Simulation summary

[PBE0] Ag₂InS₄Sc (#10), with the lattice vectors of ScAg₂BiS₄: calculated smallest direct gap = 1.674 eV, median energy of the optical transitions = 5.766 eV
[LAK] CoNiGeSi (Pm), +1% biaxial strain in the (001) plane, other dimensions held: density of states within about 0.2 eV of the Fermi level = 0.295 states/eV per atom
[DFT-PBEsol] MnNi₂ (#12): net magnetic moment = 0.00 μB per atom
[DFT (LDA)] CCo₂MgRu (#123): density of states within about 0.2 eV of the Fermi level = 1.004 states/eV per atom, largest spin moment on one atom = 0.000 μB, spin polarisation near the Fermi level = -16.65 %
[PET-OMat-S+D3(BJ) (machine-learned potential)] Cd₃Hg₃S₂Te₄ (#6) (remark: without LO-TO splitting): highest zone-center phonon frequency = 261 cm⁻¹
[DFT-PBEsol] Fe₄Ga₅Ir (#123): volume = 12.1 Å³ per atom
[r²SCAN+D3(BJ)] Kr (krypton) (#229): volume = 47.5 Å³ per atom
[DFT-r2SCAN] MgCdZnHgS4 (Pmm2): hole mass (harmonic mean over directions) = 0.469 m_e, shear modulus (Hill average) = 20.36 GPa, Young's modulus (Hill average) = 55.22 GPa, Poisson's ratio (Hill average) = 0.356, longitudinal speed of sound in a polycrystal = 4.390 km/s
[MS2] CrRhGa (P3m1): net magnetic moment = 1.03 μB per atom
[evGW0@PBEsol] MgLa2SiO6 (R-3): calculated band gap = 6.45 eV
[DFT-HSE06] InNi₆Sb (#123) (remark: doubtful: it includes the strain energy of another functional's geometry): formation energy = -0.11 eV per atom
[DFT-r2SCAN] ordered ZnS₀.₈Te₀.₂ (#82): formation energy = -0.87 eV per atom